HSE06 gives a substitutional cadmium impurity at the silicon site in alpha-quartz silica [P3₂21] (minimum-energy configuration at every charge state) (remark: the supercell may bias an open shell's anisotropy; not checked against measurements) a dE_f/dε_∥ ((001) biaxial strain, tension positive, charge state -1, EF = E_VBM) of -121 meV/%, a dE_f/dε for uniaxial stress ∥ [100] (ε > 0 in tension, q = -1, EF = E_VBM, min. over orientations) of -86 meV/% and a strain coefficient of the formation energy (tension positive) for uniaxial loading along [100] with free lateral relaxation, most positive over orientations, charge -1, Fermi level at EV of -3 meV/%.
DD-r²SCAN predicts that the complex formed by a substitutional aluminum impurity at the hafnium site and a substitutional nitrogen impurity at the oxygen site in o-hafnia [Pca2₁] (minimum-energy configuration at every charge state) (remark: the supercell may bias an open shell's anisotropy; not checked against measurements) has a dE_f/dε_∥ ((001) biaxial strain, tension positive, charge state +3, EF = E_VBM) of -64 meV/% and a strain coefficient of the formation energy for uniaxial stress along [100], tension positive, charge state q = +3, EF = VBM of -59 meV/%.
DD-r²SCAN gives a vacancy of O next to interstitial H in Si2N2O [Cmc21] (in its lowest form at each charge) (remark: the supercell may bias an open shell's anisotropy; not checked against measurements) a dE_f/dε_∥ ((001) biaxial strain, tension positive, charge state -2, EF = E_VBM) of 35 meV/% and a strain coefficient of the formation energy for uniaxial stress along [100], tension positive, charge state q = -2, EF = VBM of 22 meV/%.
r2SCAN gives a substitutional copper impurity at the magnesium site in periclase (magnesium oxide) (minimum-energy configuration at every charge state) (remark: the supercell may bias an open shell's anisotropy; not checked against measurements) a dE_f/dε_∥ ((001) biaxial strain, tension positive, charge state +1, EF = E_VBM) of 14 meV/% and a strain coefficient of the formation energy for uniaxial stress along [110], tension positive, charge state q = +1, EF = VBM of 6 meV/%.
DD-r²SCAN predicts that an oxygen-site vacancy in ordered Hf₀.₅Zr₀.₅O₂ [Pc] (ordered alloy, ground-state structure in each charge state) (remark: the supercell may bias an open shell's anisotropy; not checked against measurements) has a dE_f/dε_∥ ((001) biaxial strain, tension positive, charge state +1, EF = E_VBM) of 40 meV/% and a strain coefficient of the formation energy for uniaxial stress along [100], tension positive, charge state q = +1, EF = VBM of -5 meV/%.
HSE06 gives Rh on Ga's site in β-Ga2O3 [C2/m] (in its lowest form at each charge) (remark: the supercell may bias an open shell's anisotropy; not checked against measurements) a dE_f/dε_∥ ((001) biaxial strain, tension positive, charge state +2, EF = E_VBM) of -24 meV/% and a strain coefficient of the formation energy for uniaxial stress along [100], tension positive, charge state q = +2, EF = VBM of 15 meV/%.
DD-r²SCAN gives a substitutional rhenium impurity at the gallium site in IGZO (InGaZnO₄) [P2/m] (ordered-cation model, ground-state structure for each q) (remark: the supercell may bias an open shell's anisotropy; not checked against measurements) a dE_f/dε_∥ ((001) biaxial strain, tension positive, charge state +3, EF = E_VBM) of 72 meV/% and a strain coefficient of the formation energy for uniaxial stress along [100], tension positive, charge state q = +3, EF = VBM of -3 meV/%.
DD-r²SCAN gives a substitutional scandium impurity at the silicon site in beta-silicon nitride (minimum-energy configuration at every charge state) (remark: the supercell may bias an open shell's anisotropy; not checked against measurements) a slope of the defect formation energy versus biaxial strain in the (001) plane (tensile positive) for charge state 0 of -329 meV/%, a strain sensitivity of the defect formation energy under [100] uniaxial tensile stress, signed minimum over orientations (q = 0) of -160 meV/% and a rate of change of the formation energy with uniaxial-stress tensile strain along [100], q = 0, highest value over orientations of -46 meV/%.
r2SCAN predicts that Ni on Al's site in alpha-Al2O3 [R-3c] (in its lowest form at each charge) (remark: the supercell may bias an open shell's anisotropy; not checked against measurements) has a slope of the defect formation energy versus biaxial strain in the (001) plane (tensile positive) for charge state 0 of -39 meV/%, a strain sensitivity of the defect formation energy under [100] uniaxial tensile stress, signed minimum over orientations (q = 0) of -34 meV/% and a rate of change of the formation energy with uniaxial-stress tensile strain along [100], q = 0, highest value over orientations of 12 meV/%.
HSE06 gives a substitutional manganese impurity at the indium site in bixbyite indium(III) oxide (minimum-energy configuration at every charge state) (remark: the supercell may bias an open shell's anisotropy; not checked against measurements) a minimum dE_f/dε over defect orientations for biaxial tensile strain in the (001) plane, charge state 0 of 52 meV/%, a largest (most positive or least negative) strain derivative of the formation energy among defect orientations, (001) biaxial tension, q = 0 of 71 meV/%, a strain sensitivity of the defect formation energy under [110] uniaxial tensile stress, signed minimum over orientations (q = 0) of -26 meV/% and a rate of change of the formation energy with uniaxial-stress tensile strain along [110], q = 0, highest value over orientations of 72 meV/%.
r2SCAN gives the complex formed by the oxygen self-interstitial and the oxygen self-interstitial in monoclinic zirconium dioxide (minimum-energy configuration at every charge state) (remark: the supercell may bias an open shell's anisotropy; not checked against measurements) a dE_f/dε_∥ ((001) biaxial strain, tension positive, charge state +1, EF = E_VBM) of -78 meV/% and a strain coefficient of the formation energy for uniaxial stress along [100], tension positive, charge state q = +1, EF = VBM of -15 meV/%.
HSE06 gives a vacancy of Si in ZrSiO4 [I41/amd] (in its lowest form at each charge) (remark: a doubtful state; the supercell may bias an open shell's anisotropy; not checked against measurements) a dE_f/dε_∥ ((001) biaxial strain, tension positive, charge state -1, EF = E_VBM) of -119 meV/%, a dE_f/dε for uniaxial stress ∥ [100] (ε > 0 in tension, q = -1, EF = E_VBM, min. over orientations) of -66 meV/% and a strain coefficient of the formation energy (tension positive) for uniaxial loading along [100] with free lateral relaxation, most positive over orientations, charge -1, Fermi level at EV of -48 meV/%.
r2SCAN gives the complex formed by a substitutional silicon impurity at the germanium site and a germanium-site vacancy in rutile germania [P4₂/mnm] (minimum-energy configuration at every charge state) (remark: the supercell may bias an open shell's anisotropy; not checked against measurements) a dE_f/dε_∥ ((001) biaxial strain, tension positive, charge state -2, EF = E_VBM) of -101 meV/%, a dE_f/dε for uniaxial stress ∥ [100] (ε > 0 in tension, q = -2, EF = E_VBM, min. over orientations) of -38 meV/% and a strain coefficient of the formation energy (tension positive) for uniaxial loading along [100] with free lateral relaxation, most positive over orientations, charge -2, Fermi level at EV of -16 meV/%.
r2SCAN gives P on Si's site next to a vacancy of Si in HfSiO4 [I41/amd] (in its lowest form at each charge) (remark: the supercell may bias an open shell's anisotropy; not checked against measurements) a slope of the defect formation energy versus biaxial strain in the (001) plane (tensile positive) for charge state 0 of -103 meV/%, a strain sensitivity of the defect formation energy under [100] uniaxial tensile stress, signed minimum over orientations (q = 0) of -55 meV/% and a rate of change of the formation energy with uniaxial-stress tensile strain along [100], q = 0, highest value over orientations of -43 meV/%.
HSE06 predicts that a substitutional chromium impurity at the lanthanum site in hexagonal lanthana (minimum-energy configuration at every charge state) (remark: the supercell may bias an open shell's anisotropy; not checked against measurements) has a dE_f/dε_∥ ((001) biaxial strain, tension positive, charge state -1, EF = E_VBM) of -65 meV/%, a dE_f/dε for uniaxial stress ∥ [100] (ε > 0 in tension, q = -1, EF = E_VBM, min. over orientations) of -59 meV/% and a strain coefficient of the formation energy (tension positive) for uniaxial loading along [100] with free lateral relaxation, most positive over orientations, charge -1, Fermi level at EV of 13 meV/%.
HSE06 predicts that the complex formed by a substitutional fluorine impurity at the oxygen site and a substitutional nitrogen impurity at the oxygen site in bixbyite yttria (minimum-energy configuration at every charge state) (remark: the pair may not be bound; the supercell may bias an open shell's anisotropy; not checked against measurements) has a minimum dE_f/dε over defect orientations for biaxial tensile strain in the (001) plane, q = +3, EF at the VBM of -129 meV/%, a max. slope of formation energy vs. (001) biaxial tensile strain across orientational variants of the defect, q = +3, EF = VBM of 25 meV/%, a dE_f/dε for uniaxial stress ∥ [110] (ε > 0 in tension, q = +3, EF = E_VBM, min. over orientations) of -64 meV/% and a strain coefficient of the formation energy (tension positive) for uniaxial loading along [110] with free lateral relaxation, most positive over orientations, charge +3, Fermi level at EV of 42 meV/%.